DFT results

| formula | symmetry | case | functional | remark | calculated gap between the highest occupied and lowest unoccupied levels [eV] |
|---|---|---|---|---|---|
| Mo₂W₂S₃Se₅ | P3m1, #156 | point defect Bi_W (next to 6 Se), 1 in every 6 substituted | PBE+D3(BJ) | - | 0.000 |
| Al₂Ga₄P₅N | C2, #5 | point defect Ge_Ga (next to 1 N and 3 P), 25% Ge-doped | LDA | - | 0.000 |
| Sn₂TiS₆ | P3̄m1, #164 | vanadium substitutional on Ti, 1 in every 4 substituted | PBE+D3(BJ) | - | 0.000 |
| ZnHgSeTe | Pmm2 | I substituting for Te, 12.5% I | vdW-DF-C09 | - | 0.000 |
| WMo2Si6 | C222 | - | r2SCAN | - | 0.026 |
| ordered WS₁.₅Se₀.₅ | P3m1, #156 | neutral point defect Se_W (next to 6 S), periodic cell with 24 atoms | r²SCAN+D3(BJ) | doubtful | 0.276 |
| In5AlN6 | P3m1 | - | PW91 | - | 0.000 |
| ordered WSe₀.₅Te₁.₅ | P3m1, #156 | neutral point defect V_W (next to 3 Se and 3 Te), periodic cell with 24 atoms | rev-vdW-DF2 | - | 0.000 |